Simulation summary

The (0001) surface of Au6CuSn12 (space group R-3) (7.6 Å film) was studied in r2SCAN meta-GGA, where its density of electronic states g(E) within roughly 0.2 eV on either side of the Fermi level equals 0.407 states/eV per atom. Within DFT-LDA, Cu₂Au₇ (space group P-31m, no. 162) is found to have a density of electronic states g(E) within roughly 0.4 eV on either side of the Fermi level of 0.275 states/eV per atom.